Computed values

crystal; space group; method; computed minimum vertical gap between the valence and conduction bands [eV]
LiTiO(AsO4); Pnma, orthorhombic; hybrid DFT (HSE06); 5.36